First-principles data

AuMgSeI (space group Pmc2_1, orthorhombic) was studied in HSEsol, where its magnetic moment per atom equals 0.00 Bohr magnetons per atom.

the Mg-Pd-Ag compound Mg2PdAg (space group Fm-3m, cubic) was studied in r2SCAN meta-GGA, where its magnetic moment per atom equals 0.00 Bohr magnetons per atom.

Within r2SCAN meta-GGA, tungsten manganese boride (WMn3B4) (space group Pm, monoclinic) is found to have a magnetic moment per atom of 0.90 Bohr magnetons per atom.

stolzite (PWO) was studied in r2SCANh, where its magnetic moment per atom equals 0.00 Bohr magnetons per atom.

Within r2SCAN+rVV10, CsAgSiTe3 (space group Cmme) is found to have a magnetic moment per atom of 0.00 Bohr magnetons per atom.

Within r2SCANh, Ta2Bi4SrO11Te (space group Pmc2_1, orthorhombic) is found to have a magnetic moment per atom of 0.00 Bohr magnetons per atom.

Within r2SCAN meta-GGA, LaB6 (space group Pm-3m) is found to have a magnetic moment per atom of 0.00 Bohr magnetons per atom.

Within r2SCAN+rVV10, BiZr3Te2 (space group P-62m) is found to have a magnetic moment per atom of 0.00 Bohr magnetons per atom.

TlSn2AsTe2 (space group P-3m1) was studied in r2SCAN+rVV10, where its magnetic moment per atom equals 0.00 Bohr magnetons per atom.

Within r2SCAN meta-GGA, rhodium antimonide (Rh2Sb) (space group Pnma, orthorhombic) is found to have a magnetic moment per atom of 0.00 Bohr magnetons per atom.

Sr6CaBi2F10 (space group I4/mmm) was studied in r2SCAN meta-GGA, where its magnetic moment per atom equals 0.00 Bohr magnetons per atom.

PH2F3 (space group Imm2) was studied in r2SCAN+rVV10, where its magnetic moment per atom equals 0.00 Bohr magnetons per atom.

chalcopyrite cadmium silicon arsenide was studied in HSEsol, where its magnetic moment per atom equals 0.00 Bohr magnetons per atom.

ordered Ge0.125Si0.875C (space group P-4m2, tetragonal) was studied in r2SCAN meta-GGA, where its magnetic moment per atom equals 0.00 Bohr magnetons per atom.

Within r2SCAN meta-GGA, ordered Ga0.25Al0.75As (space group P-43m, cubic) is found to have a magnetic moment per atom of 0.00 Bohr magnetons per atom.

Within r2SCAN meta-GGA, rhenium iridium boride (Re2IrB6) (space group P-62m, hexagonal) is found to have a magnetic moment per atom of 0.00 Bohr magnetons per atom.